Q: What does ωB97X-D3(BJ) give for the reactant complex of the gas-phase reaction Mo(cyclo[CH2CHCHCHCHCHCH])(CO)2 + Si(CH3)(OSiH3)3 → Mo(cyclo[CH2CHCHCHCHCHCH])(Si(OSiH3)3)(CH3)(CO)2 (singlet; second reactant: a molecular model of a methyl; surface modeled: a low-k organosilicate)?
A: The Mayer bond order of the additional C–Si bond between the two reactants is 0.13 and the sum of Hirshfeld charges on the atoms of the first reactant is 0.24 e.